Simulation summary

Q: What does HSE06 give for TiCu2Ga (Fm-3m)?
A: The ΔEf is -0.25 eV/atom.

Q: What does r2SCAN give for Ta2Ti2MoP5 (P-6m2)?
A: The ΔEf is -0.98 eV/atom.

Q: What does HSE06 give for TiLa2BaO6 (C2/m)?
A: The ΔEf is -3.20 eV/atom.

Q: What does HSE06 give for Zn5Cu3 (P4/mmm) (remark: doubtful: it includes the strain energy of another functional's geometry)?
A: The ΔEf is -0.08 eV/atom.

Q: What does LDA give for L12 AlCu3?
A: The ΔEf is -0.20 eV/atom.
Experiment gives AlCu3 (phase not stated) a formation enthalpy of -16.8 kcal/mol (298 K).

Q: What does MS-PBEl give for CdZnAs2O7 (Cc) (remark: doubtful: it includes the strain energy of another functional's geometry)?
A: The ΔEf is -1.18 eV/atom.

Q: What does r2SCAN+D3(BJ) give for CaO4Br2 (Ccce)?
A: The ΔEf is -0.94 eV/atom.

Task: estimate the r2SCAN result for MgZnCs2I2Br4 (I4/mmm).
Answer: ΔEf -1.60 eV/atom

Q: What does LDA give for ZrNbV2Ge2 (P4mm)?
A: The ΔEf is -0.63 eV/atom.

Task: estimate the BEEF-vdW result for Bi3AsSe3Te3 (R3m).
Answer: ΔEf -0.25 eV/atom

Q: What does r2SCAN give for Pt2Pd4Ge3 (Amm2)?
A: The ΔEf is -0.51 eV/atom.

Task: estimate the LDA result for NiFeP (P4/nmm) (remark: doubtful: it includes the strain energy of another functional's geometry).
Answer: ΔEf -0.50 eV/atom

Q: What does r2SCAN give for AlGa3In2NP5 (Cm)?
A: The ΔEf is -0.42 eV/atom.

Q: What does HSE06 give for TiZr5 (C2/m)?
A: The ΔEf is 0.18 eV/atom.

Q: What does PET-OMAD-S (machine-learned potential) give for AuGeAs (P3m1)?
A: The ΔEf is 0.08 eV/atom.

Q: What does PBEsol give for NbMoGe4 (C2/m)?
A: The ΔEf is -0.31 eV/atom.

Q: What does HSE06 give for Hf3ZnAl3Si2 (P-62m) (remark: doubtful: it includes the strain energy of another functional's geometry)?
A: The ΔEf is -0.47 eV/atom.

Task: estimate the WC result for NbAlMg2O6 (Fm-3m).
Answer: ΔEf -2.48 eV/atom

Task: estimate the rVV10 result for Hf2TeSe4S2 (C2).
Answer: ΔEf -0.93 eV/atom

Q: What does HSE06 give for PtRh2MgB (P4/mmm)?
A: The ΔEf is -0.62 eV/atom.

Q: What does HSE06 give for In2CaBaN2 (Imma)?
A: The ΔEf is -0.35 eV/atom.

Q: What does r2SCAN give for Ni4RhFe (Amm2)?
A: The ΔEf is -0.06 eV/atom.

Q: What does MACE-MPA-0 (machine-learned potential) give for Ag3NbMg2 (P4/mmm)?
A: The ΔEf is -0.03 eV/atom.

Task: estimate the PET-MAD-S 1.6 (machine-learned potential) result for Ca3SrTe2S2 (Cmmm).
Answer: ΔEf -2.13 eV/atom